{"compound": "reaction H2* → 2 H* on Al/Sc-terminated Al3Sc(111) precovered with 13.8 Al per nm²", "system": "in-plane cell area 1.16 nm²", "method": "harmonic transition-state theory on r2SCAN+rVV10//rev-vdW-DF2", "remark": "the same calculation in rev-vdW-DF2 missed its lab check on clean surfaces' barriers; only an estimate, as no saddle converged", "log10 k_fwd (s⁻¹) at 200 °C": 3.3, "log10 k_fwd (s⁻¹) at 300 °C": 4.4, "log10 k_fwd (s⁻¹) at 400 °C": 5.1, "log10(k_rev/s⁻¹) at 300 °C, per site at unit coverages": 7.8, "common logarithm of the reaction probability per molecule striking the surface from the gas at 300 °C": -6.7}
{"compound": "amorphous gallium-zinc oxide (1:1 Ga:Zn)", "system": "O atom (bonded to 2 Ga and 1 Zn at 1.81 to 1.96 Å), quenched, defect-free, sample ID 2", "method": "r2SCAN with semicore states", "remark": "such values missed their lab check; a learned potential made the glass", "C_Q (e²qQ/h) of ¹⁷O [MHz]": 5.07}
{"compound": "Si", "system": "selenium substitutional, charge state +2", "method": "PBEsol (partly with r2SCAN force constants) + T-matrix", "remark": "not checked against measurements; from a small supercell, whose images affect the defect strongly", "ν_res for phonon scattering [THz]": 6.7}
{"compound": "InGaZnO4", "space_group": "P2/m", "system": "Se on O's site, Ga and Zn ordered in rows, charge +3, spin 1/2, on the O site with 1 Ga and 3 In at a mean 2.15 Å, about C1 symmetry, nucleus: O with 1 Se at 1.84 Å, 1 Ga at 1.93 Å and 1 Zn at 2.11 Å, 1.84 Å from the atom with the most spin", "method": "r2SCAN on HSE06 geometries", "remark": "this charge is never the stable one; in a test radical the isotropic part was over 25% off the all-electron value", "a_iso(¹⁷O) [MHz]": -6.88, "¹⁷O anisotropic HFCC A_aniso (A∥ = A_iso + 2A_aniso) [MHz]": -7.75}
{"compound": "layer of adsorbed NH on Si-terminated TiSi(210) (lattice parameters b < c < a)", "system": "in-plane cell area 0.97 nm²", "method": "rev-vdW-DF2", "work function Φ at 12.3 nm⁻² [eV]": 2.63, "average QTAIM (Bader) charge per adsorbate at 12.3 nm⁻² [e]": -1.32}
{"compound": "gas-phase ion-pair formation e⁻ + GaMeEt → GaEt⁺ + CH3⁻ + e⁻", "method": "ωB97M-V//ωB97X-D3(BJ)", "remark": "not checked against measurements", "reaction threshold energy from thermochemistry at 0 K [eV]": 8.75}
{"compound": "hydroxylated monoclinic ZrO2(-111), with 4.5 bridging OH per nm²", "system": "MoO2Cl2 adsorbed on a full inhibitor layer of (dimethylamino)trimethylsilane (bound by SiMe3(NMe2) + H* → SiC3H9* + C2H7N; 3.0 per nm²), 1.33 nm² cell", "method": "optB88-vdW//r2SCAN+rVV10", "remark": "not checked against measurements", "energy change on adsorption of the intact molecule (negative if bound) [eV]": -0.38}
{"compound": "amorphous SiO2 with 4.1 OH per nm²", "system": "Si atom (in Cl3Si2; bonded to Si, and to 3 O of the surface) of the adsorbed product of the step O-H* + (O)2Si(SiCl3)Cl* → (O)3Si(SiCl3)* + HCl (earlier: Si2Cl6 binds at O-H and loses Cl as HCl, then the grafted group loses Cl as HCl to another O-H; SiCl3 = trichlorosilyl), coverage 0.69 per nm²", "method": "HSE06 ΔSCF on r2SCAN+rVV10 geometries", "remark": "its lab check passed, but had no case like this; one small patch, and a learned potential made the glass; the surface is metastable, as it has a lower form; the product may have lower forms", "BE(Si 2p3/2) relative to E_vac of the surface prior to adsorption (single-line experimental calibration) [eV]": 108.87, "Si 2p3/2 binding energy shift relative to the substrate peak [eV]": -0.04}
{"compound": "ferroelectric orthorhombic HfO2", "system": "carbon atom occupying an oxygen lattice site next to a hydrogen interstitial, ground-state configuration in each charge state", "method": "r2SCAN", "remark": "not checked against measurements", "relaxation volume ΔV_rel of the -3 charge state, Fermi energy at the valence band edge [Å³]": 12.2, "relaxation volume for q = -3, E_F at the CBM [Å³]": 6.9, "biaxial strain coefficient of the formation energy ((001) plane, tensile strain positive) in charge state -3, Fermi energy at the valence-band maximum [meV/%]": -145, "slope of defect formation energy vs. tensile strain, uniaxial stress along [100], charge -3, Fermi level at the valence band edge [meV/%]": 19}
{"compound": "amorphous In-Ga-Zn oxide (In:Ga:Zn = 1:1:2)", "system": "O atom (of a hydroxyl; neighbours Zn at 2.09 Å (which has 4 O), In at 2.32 Å (5 O); H at 0.975 Å; 0.98 Å from the defect) at an O vacancy holding two H (charge +2; as one H on metal and a hydroxyl; the missing O was bonded to 3 In and 1 Zn; nearest metals Zn at 1.9 Å, In at 2.0 Å, In at 2.3 Å, In at 2.9 Å and Zn at 3.7 Å)", "method": "HSE06 ΔSCF on r2SCAN geometries", "remark": "a learned potential made the glass; without the cell's charged background, about 0.2 eV higher per unit of positive charge", "O 1s BE shift vs. mean O BE of the defect-free film [eV]": 1.30}
{"compound": "amorphous Ta2O5 with 4.7 OH per 100 Å² of surface", "system": "reaction O-H* + HfCl4 → O-HfCl3* + HCl at a full inhibitor layer of trimethoxy(propyl)silane (bound by Si(nPr)(OMe)3 + H* → SiC5H13O2* + CH4O; 1.6 per nm²), less one molecule per cell,, A = 1.27 nm² per cell", "method": "r2SCAN+rVV10", "remark": "not checked against measurements; one patch of a glass that a learned potential made; the slab has a lower form", "ΔE‡ relative to the separated reactants [eV]": -1.23, "E_TS − E_IS, with the adsorbed state as initial state (IS) [eV]": 0.62, "inhibitor-induced shift in transition-state energy (inhibited minus uninhibited surface, each at its best site) [eV]": 0.15, "overall energy change of reaction from isolated reactants to isolated products [eV]": -1.57}
{"compound": "aqueous Si–N cleavage of the SiF3-NHSiH3 cluster model of SiN_x with water as the reactant and H2SO4 as the promoter", "system": "reactants plus 3 explicit H2O, preformed etchant complex conc. 1 M, associative mechanism", "method": "ωB97M-V/SMD//B3LYP-D4", "remark": "this method missed its lab check", "Gibbs free energy of the third intermediate (adduct) relative to the separated reactants at 25 °C [kJ mol⁻¹]": -33.2, "relative Gibbs energy of intermediate 4 (adduct, 25 °C, separated reactants taken as zero) [kJ mol⁻¹]": -13.1, "Gibbs energy of the fifth transition state relative to the separated reactants (Si-O breaks and H transfer, 25 °C) [kJ/mol]": 10.4, "G_rel of the 5th intermediate (adduct, T = 25 °C, referenced to separated reactants) [kJ mol⁻¹]": -15.6, "ΔG of the product complex vs. separated reactants (25 °C) [kJ mol⁻¹]": -39.5}
{"compound": "OH-terminated α-Al2O3(0001) with 15.3 bridging OH nm⁻²", "system": "band of the O-H stretch of hydrogen-bonded OH bonded to two Al (the 3rd highest in wavenumber of 3 such; one mode per cell) at the reacting site after the step O-H* + SiMe3Cl → O-SiMe3* + HCl, in-plane cell area of 1.4 nm²", "method": "rev-vdW-DF2", "remark": "the product may have lower forms", "avg. bond length (stretching bonds) [Å]": 0.975}
{"compound": "interstitial O at the (112)[1-10] symmetric tilt grain boundary in C11b MoSi2", "system": "solute coverage of 2.44 nm⁻²", "method": "r2SCAN + Landauer transport", "remark": "this method missed its lab check on pure metals' clean boundaries; may not be converged; sensitive to the cell, as the crystal has few channels", "impurity-induced excess boundary resistance (resistance × area) [fΩ m²]": 3.1, "specific resistance [fΩ m²]": 17.9, "R̄ [%]": 70.0, "Landauer conductance per unit area [×10¹⁵ S/m²]": 0.03903}
{"compound": "zinc-blende InAs", "space_group": "F-43m", "system": "Sn on In's site, charge +1, no free-carrier scattering, 1e20 defects/cm³, 300 K, relaxation-time approximation", "method": "HSE06 (partly with r2SCAN force constants) + T-matrix and Boltzmann transport", "remark": "the same calculation in r2SCAN missed its lab check on dopants that give free carriers; the defect's scattering is probably a little low", "phonon frequency f_50 at 50% of the accumulated κ_ph [THz]": 1.1, "cutoff phonon mean free path for 50% accumulation of κ_lat [nm]": 450}
{"compound": "electron ionization of gaseous SiCl(OH)3 with neutral loss of SiCl(OH)2 to leave OH⁺ and 2 free electrons", "method": "CCSD(T)//ωB97X-D3(BJ)", "remark": "not checked against measurements", "reaction threshold energy from thermochemistry at 0 K [eV]": 18.74}
{"compound": "CNH2* → NH2* + C* on Ru(10-15)", "method": "rev-vdW-DF2", "remark": "not checked against measurements", "reaction energy E_rxn, non-interacting separate adsorbates [eV]": -0.60}
{"compound": "cubic Cu", "space_group": "Fm-3m, cubic", "system": "pair of O atoms occupying interstitial sites, supercell of 108 sites, d(O–O) = 4.30 Å, no host neighbors in common, CN(O–Cu) = 6 each", "method": "RPBE on rescaled r2SCAN geometries", "remark": "not checked against measurements", "binding energy (positive for attraction) [eV]": 0.028}
{"compound": "GaAs", "space_group": "F-43m", "system": "under a constant hydrostatic tension of 2 GPa, in shear on (111) along [11-2], other stresses relaxed, stress and strain counted from the hydrostatic state", "method": "PBEsol", "shear stress (true) at 1.4% applied shear strain [GPa]": 0.48, "shear stress (true) at 3.5% applied shear strain [GPa]": 1.15, "shear stress (true) at 7% applied shear strain [GPa]": 2.17, "shear stress (true) at 10.5% applied shear strain [GPa]": 3.04, "shear stress (true) at 14% applied shear strain [GPa]": 3.78, "shear stress (true) at 17.5% applied shear strain [GPa]": 4.36}
{"compound": "amorphous InGaZnO_x (In/Ga/Zn molar ratio 1/3/2)", "system": "Ga atom (bonded to 4 O at 1.86 to 1.89 Å), quenched, defect-free, sample ID 7", "method": "r2SCAN with semicore states", "remark": "such values missed their lab check; a learned potential made the glass", "NQCC C_Q for Ga-71 [MHz]": -13.3}
{"compound": "CH2OH* fragmentation step giving CH2* + OH* on an Ni(111) slab", "method": "harmonic transition-state theory on rev-vdW-DF2", "remark": "this method missed its lab check on barriers", "log10 k_fwd (s⁻¹) at 200 °C": 7.1, "log10 k_fwd (s⁻¹) at 300 °C": 8.2, "log10 k_fwd (s⁻¹) at 400 °C": 8.9, "log10(k_rev/s⁻¹) at 300 °C, per site at unit coverages": 1.2}
{"compound": "Nb(CH3O) adsorbed on Si-terminated NbSi2(10-12)", "method": "r2SCAN+rVV10//rev-vdW-DF2", "remark": "the same calculation in rev-vdW-DF2 missed its lab check", "formation energy w.r.t. Nb(s) + CH4(g) + H2O(g) + H2(g) [eV]": -0.62}
{"compound": "one Br atom filling a single Si vacancy in the top atomic layer of the Si-terminated (021) facet of ZrSi2", "system": "axes c < a < b, Br relaxes off the site", "method": "RPBE on rescaled rev-vdW-DF2 geometries", "remark": "the same calculation in rev-vdW-DF2 missed its lab check on pure metals", "energy to replace one silicon atom with bromine, referred to gaseous HBr less half a molecule of H2 and to solid silicon [eV]": -1.54, "segregation energy relative to the equivalent site 5.6 Å below the surface (negative if this site is favored) [eV]": -4.47}
{"compound": "an interstitial O2 molecule in amorphous In-Ga-Zn oxide (In:Ga:Zn = 5:1:6)", "system": "at a site beside a void where it rests at charge 0 as a triplet O2 molecule, with O bonded to Zn at 2.27 Å, and O bonded to no metal", "method": "HISS", "remark": "a learned potential made the glass; not checked against measurements, and a related check on crystals missed; one site in one model", "transition level ε(0/2-) measured down from the CBM [eV]": 1.04, "transition level ε(0/1-) measured down from the CBM [eV]": 1.09, "transition level ε(1-/2-) measured down from the CBM [eV]": 0.98}